First-principles data

With G0W0 with spin-orbit coupling, we obtain for brownmillerite-type In2Sr2O5 a theoretical band gap Eg of 2.91 eV.
Calculations on ordered Ag2Te0.5Se2.5 (P-1) with r2SCAN+rVV10 yield a shear modulus μ of 7 GPa and an elastic modulus of 21 GPa.
With r2SCAN+U, we obtain for FeZnLuO4 (R3m) a site magnetic moment (max.) of 3.86 Bohr magnetons, a magnetization of 0.00 T and an energetic preference for ferromagnetism over the lowest-lying alternative ordering of -178 meV per magnetic atom.
With r2SCANh, we obtain for RuTi8La7Sb8O48 (P312) (remark: the magnetic order is undecided) a site magnetic moment (max.) of 3.57 Bohr magnetons and a magnetization of 0.06 T.
Calculations on ordered LiBr0.5Cl0.5 (P3m1) with DFT-r2SCAN yield a bulk modulus B0 of 23 GPa.
Calculations on the (100) surface plane of Rh4SrAs3 (Pnma) with learned potential, on a structure that it relaxed and DFT didn't yield a MLIP adsorption energy of CO at the MLIP-relaxed geometry, without DFT relaxation of -1.19 eV.
Calculations on the (130) surface plane of V2GdO4 (Fddd) with r2SCAN+U+rVV10 yield a specific surface energy of 1.78 J m⁻².
Calculations on Mg2SnSiAs4 (I-4) with DFT-HSE06 yield a theoretical smallest direct band-gap energy Eg,dir of 1.90 eV.
In the lab, SnO2 (P42/mnm) shows a band gap of 3.7 eV (rutile). With DFT-HSE06, we obtain for cassiterite (stannic oxide) a theoretical band gap Eg of 2.90 eV.
With r2SCAN+rVV10, we obtain for Hg7Cd8PtSe8S8 (P1) a shear modulus μ of 14 GPa and an elastic modulus of 38 GPa.
Calculations on CrTi4S8 (C2/m) with DFT-r2SCAN yield a net magnetization of 0.00 μ_B/atom.
With r2SCAN+rVV10, against HSE06's band edges, we obtain for Sn incorporated on the Bi sublattice in Bi2Sr4O (I4mm) a defect acceptor level above the valence band edge of 0.42 eV, an ionisation energy of the defect's deepest level with respect to the closer band edge of 0.42 eV, a photon energy ħω_max at the maximum of the defect emission band of 0.79 eV and a defect capture barrier Eb (classical) of 0.68 eV.
Calculations on AlIn24Sc7S48 (R3) with r2SCANh yield a theoretical band gap Eg of 2.44 eV.
With DFT-r2SCAN, we obtain for the (110) surface plane of Rh2MgGe (Fm-3m) a specific surface energy of 1.27 J m⁻².
Calculations on the (120) surface of MgGa2SiN4 (Pmn21) with DFT-PBEsol yield a specific surface energy of 1.84 J m⁻².
Calculations on fingerite (V6Cu11O26) with r2SCAN+U+rVV10 yield a theoretical smallest direct band-gap energy Eg,dir of 1.84 eV.